According to PET-OMat-S (machine-learned potential), In₃Al₂As₃Bi₂ in R3m, no. 160 has an energy of formation of -0.10 eV/atom.
According to rSCAN, OsTaBa₂O₆ in P4/mmm, no. 123 (remark: doubtful: it includes the strain energy of another functional's geometry) has an energy of formation of -2.65 eV/atom.
According to PBEsol, In4NPAs2 in Cm (remark: doubtful: it includes the strain energy of another functional's geometry) has an energy of formation of -0.10 eV/atom.
At the PBEsol level, AlZr₃HfN₃ in P-6m2, no. 187 shows an energy of formation of -1.59 eV/atom.